Calculated properties

When a (100) slab of tetragonal CaTaNO2 [I4/mcm] (thickness t = 8.1 Å) is calculated with r²SCAN, the electron affinity χ is 3.19 eV. We ran HSE06+D3 on an isolated sheet of YBiO$_{2}$I$_{2}$ [P4mm, tetragonal] (1 layer) (remark: doubtful) and found that its electron affinity χ is 4.07 eV. Measurements on GaP (cubic, F-43m) find an electron affinity of 4 eV. When gallium phosphide(001) surface [P4$_{2}$/mnm, tetragonal] (7.7 Å film) is calculated with HSE, the electron affinity χ is 3.75 eV. When CaBiO$_{3}$(010) surface [P2$_{1}$/c, monoclinic] (9.0 Å film) is calculated with r²SCAN, the electron affinity χ is 4.47 eV. We ran HISS+SOC on CdHg$_{2}$S$_{3}$(010) surface [Cc, monoclinic] (12.4 Å film) and found that its electron affinity χ is 4.57 eV. When a (110) film of Na2LiCoH6 (about 7 Å thick) is calculated with HSE, the electron affinity χ is 2.23 eV. When the (100) surface of Cs2MgBr4 [I4/mmm] (10.7 Å film) is calculated with r2SCAN+SOC, the electron affinity χ is 1.54 eV. We ran HSE on the (001) surface of BaSO4 [Pnma] (10.7 Å film) and found that its electron affinity χ is 0.97 eV. When the (100) surface of Tl5Br4I [C2/m] (13.5 Å film) is calculated with r²SCAN, the electron affinity χ is 2.85 eV. We ran HSE06+D3(BJ) on a (11$\bar{2}$0)-oriented film of ordered Mg$_{0.5}$Hg$_{0.5}$I (about 8 Å thick (on the ordered crystal's own axes), with Br for the outermost I) and found that its electron affinity χ is 2.80 eV. We ran DFT-LDA on rubidium silver bismuth chloride(100) surface [I4/m, tetragonal] (7.3 Å film) and found that its electron affinity χ is 3.70 eV. We ran DFT-LDA on a (010)-oriented film of silicon disulfide (about 12 Å thick, with O for the outermost S) and found that its electron affinity χ is 3.85 eV. When Ba$_{2}$AuP(110) surface [Fm$\bar{3}$m, cubic] (11.0 Å film) is calculated with HSE03, the electron affinity χ is 2.25 eV. We ran GGA-PBEsol on SrLa$_{2}$S$_{2}$F$_{4}$(100) surface [I4/mmm, tetragonal] (6.0 Å film) and found that its electron affinity χ is 2.80 eV. We ran GGA-PBEsol on a neutral S-on-Se antisite in a sheet of SnSSe (24-atom cell) and found that its electron affinity χ is 5.25 eV. When the (110) surface of BaScAgS2Se [Cmcm] (3.8 Å film) is calculated with vdW-DF-C09, the electron affinity χ is 3.14 eV. We ran HSE03 on a neutral S monovacancy (site 1 of 3) in a sheet of Bi$_{5}$SbS$_{3}$Te$_{6}$ (30-atom cell) (remark: doubtful: the cells may differ in a second way, such as a distortion that only some of them made, so their differences needn't come from the stated change) and found that its electron affinity χ is 4.13 eV. We ran DFT-LDA on alpha-PbO2-type magnesium fluoride(010) surface (11.1 Å film) and found that its electron affinity χ is 2.53 eV. We ran r2SCAN+D3(BJ) on ordered In$_{0.6}$Al$_{0.4}$Sb(100) surface [I$\bar{4}$m2, tetragonal] (6.8 Å film) and found that its electron affinity χ is 4.57 eV. We ran GGA-PBEsol on the (110) surface of Pb3Sn2S3Se2 [I4mm] (11.8 Å film) and found that its electron affinity χ is 3.48 eV. We ran GGA-PBEsol on Cu$_{2}$SnS$_{2}$Se(110) surface [Cmc2$_{1}$, orthorhombic] (17.3 Å film) and found that its electron affinity χ is 4.81 eV. When AlSiO$_{3}$(10$\bar{1}$0) surface [P$\bar{3}$1m, trigonal] (12.3 Å film) is calculated with vdW-DF3-opt2, the electron affinity χ is 2.51 eV. We ran HSE on MgTlO$_{6}$I(11$\bar{2}$0) surface [P312, trigonal] (5.2 Å film) and found that its electron affinity χ is 5.34 eV. We ran HSE on Fr$_{5}$HF$_{4}$(110) surface [I4/m, tetragonal] (13.7 Å film) and found that its electron affinity χ is 0.65 eV. When LuAgTe$_{2}$(10$\bar{1}$0) surface [P$\bar{3}$m1, trigonal] (11.1 Å film) is calculated with HLE17, the electron affinity χ is 4.75 eV. When a sheet of InSb3STe5 [Cm] (2 layers) is calculated with r2SCAN+D4 (remark: doubtful), the electron affinity χ is 4.71 eV. We ran HSE on YCuS$_{2}$(11$\bar{2}$0) surface [P3m1, trigonal] (3.9 Å film) and found that its electron affinity χ is 2.57 eV. We ran r2SCAN+rVV10 on an isolated sheet of ordered WS$_{1.5}$Se$_{0.5}$ [Cm, monoclinic] (1 layer) (remark: doubtful) and found that its electron affinity χ is 4.00 eV. When BaMgSi(010) surface [Pnma, orthorhombic] (9.5 Å film) is calculated with HSE, the electron affinity χ is 2.48 eV. We ran DFT-LDA on the (100) surface of BaCuSeF [P4/nmm] (6.2 Å film) and found that its electron affinity χ is 2.21 eV. We ran v2-sregTM on Ga$_{3}$N$_{2}$P(11$\bar{2}$0) surface [P3m1, trigonal] (10.2 Å film) and found that its electron affinity χ is 4.40 eV. When BaMo$_{2}$F$_{8}$(010) surface [Immm, orthorhombic] (4.2 Å film) is calculated with HSE (remark: not the ground state), the electron affinity χ is 2.79 eV.